* layered hexagonal AlN co-doped with 8.33 cat% Zn and 8.33 cat% Zr, held flat, clamped to the wurtzite phase's (0001) plane at +1% biaxial strain, one quasi-random Al40Zn4Zr4N48 cell: r2SCAN meta-GGA (remark: not checked against measurements) energy referenced to the wurtzite film 297.0 meV per formula unit
* a C dangling bond (backed by three C, a C on a Si site of the top layer) with added NH2 near the interface of SiO2 on the polar faces of 4H-SiC (model 4), 1.1 Å into the 4H-SiC from interface 1, the Si face, (0001), of 4H-SiC against SiO2: HSE06 hybrid DFT (remark: one site in one model; the site was built around H, so may be tight; a lower structure may be missing; its depth differs with its charge; not checked against measurements) binding energy of NH2 at the defect relative to a free NH2 radical (positive if bound), same charge 0 before and after 3.19 eV, binding energy (positive if bound) relative to a free NH2 radical (Fermi level at mid-gap of 4H-SiC) 3.19 eV, binding energy (positive if bound) relative to a free NH2 radical (Fermi level at the CBM of 4H-SiC) 3.19 eV
* diamond cubic Si (Fd-3m), Se on Si's site next to interstitial Ni, charge +1, spin 1/2, about Cs symmetry, nucleus: Se with 1 Ni at 2.43 Å and 4 Si at 2.46 to 2.68 Å, part of the defect, 2.49 Å from the atom with the most spin: r2SCAN on HSE06 geometries (remark: probably depends on the cell's size) integrated spin magnetization in the atom's Voronoi volume 0.043 electrons
* bare Ta(110) surface, surface Ta atom (bonded to H and 10 Ta; level with the adsorbate-free surface's top heavy atom; one of 4 alike) beside reacted B2H6 (split into 2 × BH2 (on Ta) and 2 × H (on Ta)), coverage 0.81 per nm²: r2SCAN on r2SCAN+rVV10 geometries (remark: other products may be lower) Bader atomic charge q(Ta) in the electronic ground state 0.11 e, Bader atomic charge q(Ta) in the core-hole final state, hole charge counted -0.59 e, range of initial-state Ta 4f7/2 core-level shifts among like atoms (max − min) 0.15 eV
* α-cristobalite SiO2(101) with 4.9 single silanols per nm², band of the rock of SiH3 bonded to O (2 modes per cell) at the reacting site before the step O-SiH3* + H2O → O-SiH2(OH)* + H2 (earlier: SiH3(NiPr2) binds at O-H and loses NiPr2 as HNiPr2), 1.6 nm² cell: r2SCAN+rVV10 assigned motion's contribution to the vibrational band 70 %
* CuAu-ordered GaAlAs2 (P-4m2), interstitial iron atom (Fe_{i}), an ordered alloy: r2SCAN meta-GGA (remark: a lower state may be missing) number of unpaired electrons in the +2 charge state 4, number of unpaired electrons in the +1 charge state 3, number of unpaired electrons in the 0 charge state 2, μ_Fe in the PAW sphere at defect charge state q = +2 3.13 μB, μ_Fe in the PAW sphere at defect charge state q = +1 2.77 μB, μ_Fe in the PAW sphere at defect charge state q = 0 2.20 μB
* gas-phase oxidative addition of NH3 to Ru(CH2CHCH2)2 to form RuH(CH2CHCH2)2(NH2): ωB97X-D3(BJ) Hirshfeld charge of Ru in the first reactant 0.36 e, length of the reacting N–H bond in the second reactant 1.01 angstrom, MBO of the reacting N–H bond in reactant 2 1.00, N Hirshfeld charge (reactant 2) -0.33 e
* a shorted capacitor of polar (Pca21) Hf0.5Zr0.5O2 (001) between W(110) electrodes, 8 cation planes thick, ordered alloy, bcc W strained to fit the film, single domain, polarization counted from cubic fluorite, with Sn in place of all the outermost cations at its top interface, polarized toward the top interface: RPBE on r2SCAN+rVV10 geometries (remark: not checked against measurements; an interface reacted) n-type Schottky barrier shift at the top interface with respect to the stoichiometric case 0.41 eV
* rutile GeO2 (P42/mnm) doped with Ce on 4.17% of the Ge sites (1.5×10²¹ cm⁻³), periodic array of neutral dopants, at the undoped r2SCAN lattice, site symmetry mmm, no spin-orbit coupling: TASK on r2SCAN geometries (remark: not checked against measurements; another form is close in energy, and other methods may prefer it) calculated mean energy of the Ce f level in the gap (above the valence band edge) 3.08 eV, calculated bottom of the Ce f level in the gap (above the valence band edge) 2.87 eV, calculated top of the Ce f level in the gap (above the valence band edge) 3.22 eV, filling of the Ce f level in the gap 0.0 %, share on Ce of the Ce f level in the gap 98 %
* CuZn (Pm-3m): r2SCAN meta-GGA lattice parameter a 2.919 angstrom [measured: a = 2.94 Å (β-brass, CsCl type, 298 K)]
* m-HfO2(-111) chlorinated to 9.2 Cl per nm², ligand transfer Cl* + Zn(CH3)2 → CH3* + ZnCl(CH3), which hands CH3 to a top Hf atom (originally bonded to 4 O and 3 Cl), 1.31 nm² cell: RPBE//r2SCAN+rVV10 (remark: not checked against measurements; includes the strain of a crowded layer) reactant adsorption energy before reaction (negative means binding) 0.22 eV, E_rxn for the most stable form of the surface found, isolated reactants to isolated products 0.46 eV
* amorphous Ga-Zn oxide (Ga:Zn = 2:1), Ga atom (bonded to 4 O; 3.04 Å from the defect) at interstitial H (charge -1; as H on metal; nearest metals Ga at 1.6 Å, Zn at 1.9 Å, Ga at 3.0 Å, Ga at 3.3 Å and Ga at 3.6 Å): r2SCAN meta-GGA (remark: not checked against measurements; a learned potential made the glass; usually not the lowest form at this charge; includes a lasting rearrangement of the glass; without the cell's charged background, about 0.2 eV higher per unit of positive charge; with the core hole its sign may differ) initial-state ΔBE(Ga 1s) vs. the Ga mean in the defect-free film -0.25 eV, Ga 1s binding energy shift in the initial-state approximation, relative to the same atom without the defect 0.01 eV
* reaction Al(CH3)2(Cp)* → Al(CH3)2* + (Cp)* on Al-terminated RuAl(100): harmonic transition-state theory on optB88-vdW//rev-vdW-DF2 (remark: the same calculation in rev-vdW-DF2 missed its lab check on barriers; an adsorbate's ring lies on the surface, and has nearly left its metal) log10(kf/s⁻¹) at 200 °C 11.3, log10(kf/s⁻¹) at 300 °C 11.7, log10(kf/s⁻¹) at 400 °C 12.0
* the reaction HfBr4* + SiH3* → HfBr3* + SiH3Br* on Si-terminated HfSi(210) (axes b < c < a): harmonic transition-state theory on RPBE//rev-vdW-DF2 (remark: close to its periodic image, so may depend on the cell's size; a lower minimum lies just before the saddle) log10 k_fwd (s⁻¹ per site, unit coverages) at 200 °C -0.5, log10 k_fwd (s⁻¹ per site, unit coverages) at 300 °C 1.9, log10 k_fwd (s⁻¹ per site, unit coverages) at 400 °C 3.6
* 4H-SiC(0001):H (1 H per top Si), band of the symmetric C-H stretch of CH3 bonded to N (6 modes per cell) at the reacting site after the step Si-H* + Hf(NMe2)4 → Si-Hf(NMe2)3* + HNMe2, 1.0 nm² cell: DFT (PBEsol) (remark: the product may have lower forms) mean length of the bonds involved in the stretch 1.111 angstrom
* the reaction RuCl2(CO)3* → RuCl(CO)3* + Cl* on Ru/Si-terminated CsCl-type RuSi(110) precovered with 4.1 I per nm², 0.97 nm² cell: r2SCAN+rVV10//rev-vdW-DF2 (remark: the same calculation in rev-vdW-DF2 missed its lab check on clean surfaces' barriers; any barrier to entering the layer is left out) energy of the activated complex relative to the reactant in the gas phase -1.07 eV
* amorphous indium-gallium oxide (2:1 In:Ga), 15 O atoms (those within 4 Å of the defect) at an O vacancy holding one H (charge -1; as H on metal; the missing O was bonded to 2 In and 1 Ga; nearest metals Ga at 1.9 Å, In at 2.1 Å, In at 2.3 Å, In at 3.2 Å and Ga at 3.3 Å): r2SCAN meta-GGA (remark: not checked against measurements; a learned potential made the glass; metals trap two of the electrons, and in HSE06 such forms are almost never as stable as charge +1; without the cell's charged background, about 0.2 eV higher per unit of positive charge) mean O 1s binding energy shift in the initial-state approximation, relative to the same atoms without the defect -0.02 eV
* the aqueous cleavage of the Ge-O bond of GeF3-OSi(OH)3 (a cluster model of a silicate of Ge) by water, 3 further explicit waters, in pure water, associative path: LC-ωPBE-D3(BJ)/SMD//B3LYP-D4 (remark: this method missed its lab check) Gibbs free energy of the reactant complex relative to the separated reactants at 25 °C 5.5 kJ mol⁻¹, free energy of the Ge–O bond-forming transition state TS1 relative to the isolated reactants at 25 °C 11.6 kJ mol⁻¹, Gibbs free energy of the first intermediate (adduct) relative to the separated reactants at 25 °C -27.5 kJ mol⁻¹, Gibbs energy of the Ge–O bond-forming transition state (TS2) at 25 °C measured from the reactants at infinite separation -16.0 kJ mol⁻¹, G_rel of intermediate 2 (adduct, 25 °C, reference: reactants at infinite separation) -53.4 kJ mol⁻¹, Gibbs free energy of TS3 (2 H transfers) relative to the separated reactants at 25 °C -23.6 kJ mol⁻¹
* gas-phase dissociation Ti(NMe2)3⁺ → Ti(NMe2)2 + NMe2⁺ (rearranged): ωB97M-V//ωB97X-D3(BJ) (remark: not checked against measurements) energy of dissociation at 0 K 3.57 eV
* anatase TiO2 (I4_1/amd), cobalt on the titanium site (Co_{Ti}), net spin 4 μB at charge -1 and 3 μB at charge -2: r2SCAN meta-GGA (remark: the host also self-traps holes; such energies were too low in their lab check) vertical emission energy for radiative capture of a hole by the defect in charge state -2 1.18 eV, optical ionization energy (vertical) for hole detrapping from charge -1 2.48 eV
* cubic BAs (F-43m), Cr on B's site, in its lowest form at each charge: HSE06 hybrid DFT (remark: not checked against measurements) ε(+1/0) − E_VBM at ΔV/V = -1.5% (hydrostatic) 0.298 eV, ε(+1/0) − E_VBM at ΔV/V = +1.5% (hydrostatic) 0.295 eV, charge transition level ε(+1/0) relative to the VBM at -2% biaxial strain in the (001) plane, most favorable defect orientation 0.081 eV, Fermi level above EV at which the stable charge state changes between +1 and 0, for the lowest-energy defect orientation at -1% strain under uniaxial stress along [110] 0.185 eV, Fermi level above EV at which the stable charge state changes between +1 and 0, for the lowest-energy defect orientation at +1% strain under uniaxial stress along [110] 0.156 eV
* a single Ni adatom at an A step (with a square microfacet) of Al(111): r2SCAN+rVV10 (remark: this method missed its lab check on metal adatoms; one such structure, met by chance) E_ads (free-atom reference) after it has entered or rearranged the surface -5.297 eV
* hexagonal La2O3 (P-3m1), F on O's site next to Y on La's site, charge +1, on the O site with 6 La at 2.73 Å: r2SCAN meta-GGA Bader charge of one O atom 3.6 Å from the defect center -1.38 e, La Bader charge (mean of 2 atoms, 4.1 Å from defect centre) 2.09 e, O Bader charge (mean of 2 atoms, 4.2 Å from defect centre) -1.37 e, Bader charge of one La atom 4.3 Å from the defect center 2.09 e, O Bader charge (mean of 2 atoms, 5.0 Å from defect centre) -1.36 e, Bader charge of one La atom 5.1 Å from the defect center 2.09 e
* Th diffusion along the Σ5 (310)[001] symmetric tilt grain boundary in fcc Ir: r2SCAN meta-GGA (remark: this method missed its lab check) substitutional Th energy relative to the most stable Th site there 0.00 eV, ΔE(Th_Ir–V_Ir) vs. the lowest-energy Th configuration there 0.63 eV, excess energy of interstitial or interstitialcy Th over the most favorable Th state there 1.21 eV